Calculated properties

When a neutral oxygen-site vacancy (VO) (next to 1 Hf and 2 Sn) in HfSnO4 (Cmmm) (24-atom cell, from the pure elements) is calculated with PW91, the energy of formation is 3.95 eV. When a neutral indium-on-aluminum antisite (InAl) (site 3 of 3) in InGa2Al3As6 (P1) (24-atom cell, from the pure elements) is calculated with GGA-PBE, the energy of formation is 0.66 eV. We ran AM05 on the neutral hydrogen interstitial (H_i) in cubic Co3O4 (28-atom cell, O-rich) (remark: doubtful: it includes the strain energy of another functional's geometry) and found that its energy of formation is 1.16 eV. When a neutral arsenic-on-phosphorus antisite (AsP) (site 2 of 3) in ordered Ta0.5Nb0.5As0.25P0.75 (Cm) (24-atom cell, from the pure elements) is calculated with r²SCAN, the energy of formation is 0.78 eV.